Simulation summary

r²SCAN+rVV10 gives Cs6AgAu2Br3 (space group C2/m) a 5p-projected electron count per Cs site in the occupied bands of 6.0, a band center ε_5p − E_VBM of occupied Cs states of -8.56 eV, a 4d-projected electron count per Ag site in the occupied bands of 10, a band center ε_4d − E_VBM of occupied Ag states of -2.79 eV, a 5d-projected electron count per Au site in the occupied bands of 10 and a band center ε_5d − E_VBM of occupied Au states of -2.26 eV.
r2SCAN meta-GGA gives TiTaNb2 (space group P4/mmm) a 3d-projected electron count per Ti site in the occupied bands of 2.8, a DOS-weighted average of E − EF over occupied Ti 3d states of -1.18 eV, a 5d-projected electron count per Ta site in the occupied bands of 4.0, a DOS-weighted average of E − EF over occupied Ta 5d states of -1.75 eV, a 4d-projected electron count per Nb site in the occupied bands of 4.4 and a DOS-weighted average of E − EF over occupied Nb 4d states of -1.67 eV.
r2SCAN meta-GGA gives LaCo6Zn6 (space group Immm) a 5d-projected electron count per La site in the occupied bands of 2.9, a DOS-weighted average of E − EF over occupied La 5d states of -2.81 eV, a 4f-projected electron count per La site in the occupied bands of 0.2, a DOS-weighted average of E − EF over occupied La 4f states of -1.73 eV, a 3d-projected electron count per Co site in the occupied bands of 7.9 and a DOS-weighted average of E − EF over occupied Co 3d states of -2.41 eV.
r2SCAN meta-GGA predicts that Fe5Ni6Ga (space group Immm) has a 3d-projected electron count per Fe site in the occupied bands of 6.7, a DOS-weighted average of E − EF over occupied Fe 3d states of -3.16 eV, a 3d-projected electron count per Ni site in the occupied bands of 8.8, a DOS-weighted average of E − EF over occupied Ni 3d states of -2.40 eV, a 4s-projected electron count per Ga site in the occupied bands of 1.3 and a DOS-weighted average of E − EF over occupied Ga 4s states of -7.81 eV.
r²SCAN+rVV10 predicts that C19H14Cl2O3 (space group P21) has a 3p-projected electron count per Cl site in the occupied bands of 5.1 and a band center ε_3p − E_VBM of occupied Cl states of -3.11 eV.
r2SCAN meta-GGA gives AgCr2PaO8 (space group I-4m2) a 4d-projected electron count per Ag site in the occupied bands of 9.8, a band center ε_4d − E_VBM of occupied Ag states of -2.18 eV, a 3d-projected electron count per Cr site in the occupied bands of 3.9, a band center ε_3d − E_VBM of occupied Cr states of -4.95 eV, a 6d-projected electron count per Pa site in the occupied bands of 1.6 and a band center ε_6d − E_VBM of occupied Pa states of -5.20 eV.
r2SCAN meta-GGA predicts that Sr3Rh7B2 (space group R-3m) has a 4d-projected electron count per Rh site in the occupied bands of 8.4, a DOS-weighted average of E − EF over occupied Rh 4d states of -2.20 eV, a 2p-projected electron count per B site in the occupied bands of 2.3 and a DOS-weighted average of E − EF over occupied B 2p states of -4.14 eV.
r2SCAN meta-GGA gives LaMo2O7F (space group P2/c) a 2p-projected electron count per O site in the occupied bands of 4.7, a band center ε_2p − E_VBM of occupied O states of -1.84 eV, a 2p-projected electron count per F site in the occupied bands of 5.4 and a band center ε_2p − E_VBM of occupied F states of -2.60 eV.
r²SCAN+rVV10 gives C14H13NO7 (space group P21) a 2p-projected electron count per N site in the occupied bands of 1.9 and a band center ε_2p − E_VBM of occupied N states of -7.58 eV.
r2SCAN meta-GGA gives LaMgAl (space group P63mc) a 5d-projected electron count per La site in the occupied bands of 2.4, a DOS-weighted average of E − EF over occupied La 5d states of -1.39 eV, a 4f-projected electron count per La site in the occupied bands of 0.1, a DOS-weighted average of E − EF over occupied La 4f states of -0.80 eV, a 3p-projected electron count per Al site in the occupied bands of 2.8 and a DOS-weighted average of E − EF over occupied Al 3p states of -1.12 eV.
r²SCAN+rVV10 predicts that Ba2LaGeSe5 (space group Cmc21) has a 5p-projected electron count per Ba site in the occupied bands of 6.0, a DOS-weighted average of E − EF over occupied Ba 5p states of -13.47 eV, a 5d-projected electron count per La site in the occupied bands of 1.8, a 4f-projected electron count per La site in the occupied bands of 0.2, a DOS-weighted average of E − EF over occupied La 4f states of -2.12 eV and a 4s-projected electron count per Ge site in the occupied bands of 1.5.
r2SCAN meta-GGA gives RhTi2Te4 (space group C2/m) a 4d-projected electron count per Rh site in the occupied bands of 8.4, a DOS-weighted average of E − EF over occupied Rh 4d states of -2.70 eV, a 3d-projected electron count per Ti site in the occupied bands of 2.9, a DOS-weighted average of E − EF over occupied Ti 3d states of -1.98 eV, a 5s-projected electron count per Te site in the occupied bands of 1.8 and a DOS-weighted average of E − EF over occupied Te 5s states of -11.87 eV.
r2SCAN meta-GGA gives Zr3Pd4Bi2Sb2 (space group I-42m) a 4d-projected electron count per Zr site in the occupied bands of 2.9, a band center ε_4d − E_VBM of occupied Zr states of -2.26 eV, a 4d-projected electron count per Pd site in the occupied bands of 9.2, a band center ε_4d − E_VBM of occupied Pd states of -3.66 eV, a 6s-projected electron count per Bi site in the occupied bands of 1.7 and a band center ε_6s − E_VBM of occupied Bi states of -11.32 eV.
r2SCAN meta-GGA gives MnNi9Cu2 (space group P4/mmm) a 3d-projected electron count per Mn site in the occupied bands of 5.7, a DOS-weighted average of E − EF over occupied Mn 3d states of -2.62 eV, a 3d-projected electron count per Ni site in the occupied bands of 8.8, a DOS-weighted average of E − EF over occupied Ni 3d states of -2.03 eV, a 3d-projected electron count per Cu site in the occupied bands of 9.7 and a DOS-weighted average of E − EF over occupied Cu 3d states of -3.11 eV.
r2SCAN meta-GGA gives VMnAs (space group P4/nmm) a 3d-projected electron count per V site in the occupied bands of 4.1, a DOS-weighted average of E − EF over occupied V 3d states of -2.12 eV, a 3d-projected electron count per Mn site in the occupied bands of 5.6, a DOS-weighted average of E − EF over occupied Mn 3d states of -3.45 eV, a 4s-projected electron count per As site in the occupied bands of 1.6 and a DOS-weighted average of E − EF over occupied As 4s states of -12.58 eV.
r2SCAN meta-GGA gives UAu2Si2 (space group P4/nmm) a 6d-projected electron count per U site in the occupied bands of 2.7, a DOS-weighted average of E − EF over occupied U 6d states of -3.44 eV, a 5f-projected electron count per U site in the occupied bands of 3.1, a DOS-weighted average of E − EF over occupied U 5f states of -0.85 eV, a 5d-projected electron count per Au site in the occupied bands of 9.5 and a DOS-weighted average of E − EF over occupied Au 5d states of -6.15 eV.